First-principles data

indium gallium zinc oxide in #10, sulfur substituting for oxygen, ordered rows of Ga and Zn, defect charge 0, Cs point symmetry by PBEsol at r2SCAN's lattice (remark: the structure may be metastable in r2SCAN) => length of the defect's S-Ga bond 2.225 Å